We ran r2SCAN on InAl2Ge2 (P-3m1) and found that its shear modulus is 22.1 GPa, its tensile modulus is 58.5 GPa, its Poisson's ratio (μ) is 0.32, its density is 4.88 g cm⁻³, its K is 52.8 GPa and its A^U is 0.39.
We ran r2SCAN on monoclinic Y₄CoSe₂S (P2/m, monoclinic) and found that its shear modulus is 45.8 GPa, its tensile modulus is 114 GPa, its Poisson's ratio (μ) is 0.24, its density is 5.39 g cm⁻³, its K is 73.4 GPa and its A^U is 0.51.